RPBE-D3//r2SCAN+rVV10 run on SiCl4 on C-type (bixbyite) In2O3(111) after fluorination to 3.4 bridging F per square nanometre, coverage 0.56 per nm², intact (remark: not checked against measurements; at best metastable, as a reacted form is lower in r2SCAN+rVV10; a bond of the surface opens) finished: adsorption energy E_ads (negative = exothermic) = -0.37 eV
r2SCAN+rVV10 run on a free-standing (011) film of 12 cation layers cut from polar orthorhombic (Pca21) HfO2, polar axis c, bare (remark: not checked against measurements; it may have no barrier to the lower form; only metastable) finished: polar displacement at the film centre normalised to bulk, projected on the bulk polarisation direction = 69 %, absolute in-plane polar displacement of the cations with respect to the anions at mid-film = 0.207 Å, polar displacement Δz (cation minus anion) in the central layers of the slab, toward the positive surface = 0.076 Å
rev-vdW-DF2//r2SCAN+rVV10 run on F-covered monoclinic ZrO2(-111), 18.0 F atoms/nm², reaction Zr* + 4 F* → Zr vacancy + ZrF4(g) at a top Zr atom (originally bonded to already come out onto the surface, 6.4 Å from its site, and has 6 F), in a rebuilt form of the surface, 1.33 nm² cell (remark: not checked against measurements; the surface has many rebuilt forms, and lower ones may exist; the surface is metastable, as it has a lower form) finished: ΔE_des of the etch product = 2.01 eV
r²SCAN run on amorphous InZnO_x (In/Zn = 1/1), O atom (bonded to 2 In and 2 Zn; 3.37 Å from the defect) at interstitial H (charge +1; as a hydroxyl; nearest metals Zn at 2.5 Å, In at 2.6 Å, In at 2.6 Å, Zn at 2.6 Å and Zn at 2.9 Å) (remark: not checked against measurements; a learned potential made the glass; includes a lasting rearrangement of the glass; without the cell's charged background, about 0.2 eV higher per unit of positive charge; with the core hole its sign may differ) finished: O 1s binding energy shift in the initial-state approximation, relative to the O mean in the pristine film = 0.36 eV, initial-state O 1s core-level binding energy shift relative to the same atom in the defect-free structure = -0.02 eV
HSE run on B-tantala, niobium incorporated on the tantalum sublattice, with the pure elements as reservoirs (remark: a hybrid suits this metal reservoir poorly; not checked against measurements) finished: defect formation energy at mid-gap = 0.71 eV, preferred defect charge q with the electron chemical potential at mid-gap = 0.00 e, defect formation energy at the valence band maximum (q = 0) = 0.71 eV, defect formation energy at the valence band maximum (q = -1) = 5.05 eV, defect formation energy at the valence band maximum (q = -2) = 9.77 eV
GGA-PBEsol run on rutile TiO2 codoped with 1 Al_Ti and 1 Ta_Ti per 8 f.u., lowest arrangement found, (101) film clamped to the lattice of RuO2, space group P1, the ideal rutile cell's axes, single domain at 0 K and fixed strain (remark: the same calculation in r2SCAN+rVV10 missed its lab check; for one orientation of the dopants; undoped rutile TiO2 comes out much too soft) finished: smallest principal component of the static permittivity tensor = 81.0, middle eigenvalue of ε_static = 94.3, largest eigenvalue of the static dielectric tensor = 166
ωB97M-V//r2SCAN+rVV10 run on amorphous SiO2 with 4.1 OH/nm², reaction O-H* + Hf(MeCp)2Me2 → O-Hf(MeCp)2Me* + CH4 (Hf(MeCp)2Me2 = dimethylbis(methylcyclopentadienyl)hafnium) at a full inhibitor layer of acetic acid (bound by AcOH + OH* → C2H3O2* + H2O; 3.4 per nm²), less one molecule per cell,, 1.45 nm² cell (remark: not checked against measurements; an unconfirmed saddle; one patch of a glass that a learned potential made; the slab has a lower form) finished: E_TS relative to the separated reactants = -0.14 eV, E_TS − E_IS, with the adsorbed state as initial state (IS) = 0.75 eV, increase in TS energy caused by the inhibitor, relative to the uninhibited surface, each at its best site = 0.32 eV
HSE run on an interstitial N2 molecule in amorphous Ga2O3, at a site beside a void where it rests at charge 0 as an N2 molecule, with N bonded to no metal, and N bonded to no metal, Fermi level at the conduction band minimum, against N2 gas (remark: a learned potential made the glass; not checked against measurements; without dispersion; one site in one model) finished: formation energy in charge state 0 = 0.72 eV
transition-state theory on HSE06-D3(BJ)//r2SCAN+rVV10 with a ωB97M-V cluster correction run on otherwise H-covered Si(001)-2×1 with rebonded SB steps, reaction SiCl4(g) → SiCl3* + Cl* (dissociative adsorption) at the two atoms of the upper terrace's last dimer (bare Si and bare Si), 4.73 nm² cell (remark: r2SCAN+rVV10 missed its lab check on barriers; a barrierless path may exist) finished: lg(r/s⁻¹) per free surface site, gas → TS, 1 Torr, 400 °C = 1.0, lg(r/s⁻¹) per free surface site, gas → TS, 1 Torr, 600 °C = 1.2, lg(r/s⁻¹) per free surface site, gas → TS, 1 Torr, 800 °C = 1.4, lg(r/s⁻¹) per free surface site, gas → TS, 1 Torr, 1000 °C = 1.6, log10(k/s⁻¹) from the adsorbed state at 400 °C = 8.4, log10(k/s⁻¹) from the adsorbed state at 600 °C = 9.3
a collision-limit estimate on ωB97M(2)//PBE0-D3(BJ) run on gas-phase reaction HfCl(NMe2)3 → HfCl(NMe2)2 + NMe2 (remark: not checked against measurements) finished: log10 of an upper bound on the high-pressure rate constant in s⁻¹ at 200 °C = -24.9, log10 of an upper bound on the high-pressure rate constant in s⁻¹ at 300 °C = -17.1, log10 of an upper bound on the high-pressure rate constant in s⁻¹ at 400 °C = -11.5
PBEsol ΔSCF on r2SCAN+rVV10 geometries run on monoclinic ZrO2(-111) hydroxylated to 4.5 bridged OH groups/nm², surface Zr atom (bonded to 6 O, and to S of the adsorbate; 1.6 Å below the adsorbate-free surface's top heavy atom) beside intact adsorbed EtSH, coverage 0.75 per nm² (remark: its lab check passed, but had no case like this; its calibration, in a metal, may not carry over; at best metastable, as a reacted form is lower; less sure for a transition metal in a compound) finished: zirconium 3d5/2 ionisation energy referred to the adsorbate-free surface's vacuum level after calibration against a single measured line = 185.54 eV
GGA-PBEsol run on diamond-cubic germanium, substitutional hydrogen, charge -3, H relaxed off the site, like an interstitial beside a vacancy (remark: rough, as its electronic state depends on the k-points; the host's gap nearly or wholly closes in this functional; rough, as an atom is too loosely held to be harmonic; sensitive to a small gap between the defect's levels) finished: H–Ge bond-stretching force constant (closest Ge atom among the neighbours of H and of its original site) = 12.0 eV/Å², H–Ge stretching force constant for the 2nd to 4th nearest Ge among the neighbors of H and of its initial site = 0.1 eV/Å²
r²SCAN run on Y5Si3C (P6_3/mcm, no. 193), r2SCAN structure finished: ρ₀λ product along a (constant mean free path approximation) = 64.6 ×10⁻¹⁶ Ω m², ρ₀λ product along c (constant mean free path approximation) = 14.8 ×10⁻¹⁶ Ω m², resistivity scaling figure of merit ρλ (constant-λ approximation, from orientation-averaged σ) = 30.5 ×10⁻¹⁶ Ω m²
GGA-PBEsol run on Al at the Mo/TiN coincidence phase boundary, (110) plane of Mo against the Ti-terminated (111) plane of TiN, one solute atom per 0.98 nm², matched at 14:13 surface cells, rotated by 0.8°, TiN strained by 0.2% and -2.7% (remark: not checked against measurements; an idealized interface, with no sites tried inside the TiN) finished: impurity segregation energy from substitutional solution in bulk molybdenum, energetically most favourable site (negative if bound) = -0.11 eV
ωB97M-V//ωB97X-D3(BJ) run on electron-induced heterolytic cleavage MgCl(OH) → Mg(OH)⁺ + Cl⁻ in the gas phase (remark: not checked against measurements) finished: thermodynamic threshold (T = 0 K) = 8.62 eV
LAK + Boltzmann transport run on Al-terminated θ-CuAl2(100) with 7.8 O atoms per nm², deposited at random and annealed, mean of 2 samples, cut with its top layer 1.09 Å above the next (Al) layer, 115 Å² surface cell (remark: the same calculation in r2SCAN missed its lab check on pure metals; the bare face reconstructs in this cell) finished: diffuse scattering fraction 1 - p (0 for specular scattering) = 0.806, current-direction-averaged slope of film resistivity versus inverse thickness per surface, thick-film limit = 11.98 μΩ cm nm, surface-scattering contribution to the resistivity–thickness product per surface, thick-film limit, current along [001] = 10.66 μΩ cm nm, surface-scattering contribution to the resistivity–thickness product per surface, thick-film limit, current along [010] = 13.31 μΩ cm nm
LDA + Kubo-Greenwood on PBEsol geometries run on NiSi (nickel monosilicide) (Pnma, no. 62), random vacancies on the Ni sublattice, 12.0 per 100 lattice sites, or 24% of the Ni sites, atoms at rest, averaged over directions (remark: not checked against measurements; a cell changed shape, which a film might not allow) finished: ρ_res = 93.6 micro-ohm cm, specific residual resistivity of the defects ρ_0/c = 7.8 μΩ cm per % of sites
r2SCAN+rVV10 run on pseudomorphic Rh overlayer on Au(100), 2 monolayers finished: surface work function = 4.49 eV, shortest interfacial bond length to substrate Au = 2.85 Å, Bader atomic charge averaged over the first layer = 0.12 e, abs(m_s) per atom in the topmost layer, Hirshfeld partitioning = 1.51 Bohr magnetons, d-band center (ε_d) of the topmost layer relative to E_F = -1.82 eV
HSE06 on r2SCAN geometries run on GaN (gallium nitride) (P6_3mc, no. 186), cadmium replacing gallium at the prismatic stacking fault on the (11-20) plane, with a shift of 1/2[1-101], charge -1 (remark: not checked against measurements) finished: E_seg at the site nearest the fault plane, negative for binding = -0.284 eV
harmonic transition-state theory on RPBE//rev-vdW-DF2 run on decomposition of adsorbed CH3C(C)CC(CH)CH3 to adsorbed CH3C(C)CCCH3 and adsorbed CH on the Ru(10-11) surface finished: log10(k_f/s⁻¹) at 200 °C = 6.2, log10(k_f/s⁻¹) at 300 °C = 7.4, log10(k_f/s⁻¹) at 400 °C = 8.2, log10 of the backward rate constant in site⁻¹ s⁻¹ at 300 °C and unit coverages = -0.5
B3LYP-D4/C-PCM run on transition state 1 of the Si(NH2)2F-NHSiH3 + H2PO4⁻ reaction in water (Si-N cleavage, silicon nitride cluster model), 3 further explicit waters, etchant at 1 mol/L, associative path; at this point: Si-O forms and H transfer finished: Si–N_LG distance (LG: leaving group) = 1.710 Å, imag. freq. (abs. value) = 124 cm^-1, Si···O distance for the bond being formed = 2.316 Å, entering group–reaction centre–leaving group angle = 80 deg
HSE06 (partly with r2SCAN force constants) + T-matrix and Boltzmann transport run on B3 aluminum antimonide, interstitial oxygen, charge -2, no free-carrier scattering, 1e20 defects/cm³ (remark: the same calculation in r2SCAN missed its lab check on dopants that give free carriers; the defect's scattering is probably a little low) finished: phonon thermal conductivity k_ph at 300 K for a Casimir length of 20 nm = 3.63 W m-1 K-1, phonon thermal conductivity k_ph at 300 K for a Casimir length of 100 nm = 6.52 W m-1 K-1, phonon thermal conductivity k_ph at 300 K for a Casimir length of 1000 nm = 11.5 W m-1 K-1
r2SCAN+rVV10 run on MFM capacitor at V = 0 (film: Pca21 Hf0.5Zr0.5O2 (001), both electrodes: W (110)), 8 cation planes thick, ordered alloy, bcc W strained to fit the film, single domain, polarization counted from cubic fluorite, with Si in place of all the outermost cations at its top interface, polarized away from the top interface, at the interface that the polarization points toward (remark: not checked against measurements; an interface reacted) finished: interplanar distance from the film's interfacial cation layer to the nearest electrode plane = 2.56 Å, first-layer buckling of the electrode = 0.33 Å, total Bader charge in the interface-side half of the electrode slab = -0.05 e/nm², ⟨q_Bader⟩ of the film's outermost O atoms = -1.26 e, height of the film's outermost O atom relative to its last cation plane = 0.91 Å
HSE run on F on O's site in a stack of amorphous HfO2 between W(110) electrodes, 2.1 Å from the electrode's outer plane at interface 1, at a site bonded to 1 Hf + 3 W, 8.8×10¹³ per cm² (remark: one site in one model; the defect moves or rebonds away from this site; not checked against measurements) finished: defect formation energy, E_F set by the metal electrode, μ from the total energies of the F2 and O2 molecules = 0.17 eV
PBEsol (partly with r2SCAN force constants) + T-matrix and Boltzmann transport run on 2H-aluminum nitride, vacant Al lattice site, charge -3, no free-carrier scattering, 1e20 defects/cm³, averaged over directions (remark: the same calculation in r2SCAN missed its lab check on dopants that give free carriers; the defect's scattering is probably a little low; a lower structure may have been missed; this charge state may not be the stable one; rough, as a distortion around the defect is nearly unstable) finished: κ_L at 200 K = 168 W m-1 K-1, κ_L at 400 K = 96.9 W m-1 K-1, κ_L at 600 K = 70.7 W m-1 K-1
r2SCAN with HSE06 band edges run on MgO (magnesium oxide) (Fm-3m, no. 225), interstitial gold (remark: a lower state may be missing; spin-orbit coupling matters here, and is left out; less sure for a partly filled d or f shell; an unsure finite-size correction; the host's gap may be too narrow) finished: (3+/2+) CTL above the VBM = 0.83 eV, (3+/2+) CTL below the CBM = 5.71 eV, (2+/+) CTL above the VBM = 1.13 eV, (2+/+) CTL below the CBM = 5.40 eV
rev-vdW-DF2//r2SCAN+rVV10 run on W(110)-(2×1)-O (0.5 ML, threefold hollow sites), aniline adsorbed, 1.13 nm² cell (remark: not checked against measurements) finished: molecular adsorption energy, E(surface + molecule) − E(surface) − E(molecule) = -1.18 eV
LAK on r2SCAN geometries run on amorphous InGaZnO4 of low density (5.53 g/cm³), O atom (bonded to 2 In and 2 Zn at 1.92 to 2.21 Å), defect-free, quenched sample 7 (remark: such values missed their lab check; a learned potential made the glass) finished: ¹⁷O quadrupolar coupling constant C_Q = -1.11 MHz
r2SCAN+rVV10 on rescaled rev-vdW-DF2 geometries run on inward diffusion of N at the stepped Ir(211) surface, 1.4 N atoms/nm², from its most stable site up to 2.15 Å deep to that 2.15 to 4.3 Å deep finished: ZPE-uncorrected overall barrier = 2.93 eV
r2SCAN with HSE06 band edges run on CaF2 (Fm-3m), W on Ca's site, in the growth that favours it most, with chemical potentials relative to the elements of 0 eV for W and -5.96 eV for Ca (remark: an unsure finite-size correction; not checked against measurements) finished: defect formation energy at the valence band maximum (q = +4) = -13.16 eV, defect formation energy at the valence band maximum (q = +3) = -11.61 eV
RPBE//r2SCAN+rVV10 run on bare cubic TaN(100), distorted, reaction Mo(CO)6 → Mo(CO)5* + CO*, 1.54 nm² cell (remark: not checked against measurements; a structure isn't fully relaxed; its electronic state is in doubt; the ideal slab's distortion is peculiar to this cell) finished: ΔE_rxn (separated reactants → adsorbed products) = -0.22 eV
ωB97M-V//ωB97X-D3(BJ) run on gas-phase dissociation Si(NHtBu)⁺ → Si⁺ + NHtBu (remark: not checked against measurements) finished: dissociation energy at 0 K = 6.05 eV